Computed values

Au₅Cu, (010) thin film, ~8 Å thick ({11-20} of the parent hexagonal lattice), outermost Au replaced by Li | optPBE-vdW | mean density of states in a window of roughly ±0.2 eV centred on E_F: 0.354 states/eV per atom
ZrNi₂Cu(100) surface (I4/mmm), 3.8 Å slab | HSE03+SOC | mean density of states in a window of roughly ±0.2 eV centred on E_F: 0.722 states/eV per atom